Simulation summary

MACE-MPA-0 (machine-learned potential) run on CaSrSn2O6 (P4/mmm) finished: volume = 13.7 Å³ per atom
BLYP run on As1 Ga3 Sb2 (Imm2), uniaxial [010] strain of -0.5% finished: volume = 30.0 Å³ per atom
DFT (PBEsol) run on N3 Ta2 V1 (P-6) finished: volume = 10.5 Å³ per atom
rev-vdW-DF2 run on Al1 B2 N3 (Fmm2), at p = 1 GPa finished: volume = 10.5 Å³ per atom
MACE-MPA-0+D3(BJ) (machine-learned potential) run on Cu1 In1 Se4 Zn2 (I-42m), at p = 0.5 GPa finished: volume = 23.4 Å³ per atom
DFT (PBE) run on C1 N4 V5 (I4/m) finished: volume = 8.8 Å³ per atom
DFT-LDA run on Al1 Ir1 (R-3m) finished: volume = 13.7 Å³ per atom
MACE-MPA-0 (machine-learned potential) run on F1 H1 V2 (P-4m2) (remark: doubtful: it relaxed to a cell whose proportions differ from the given one's by over 8%) finished: volume = 13.6 Å³ per atom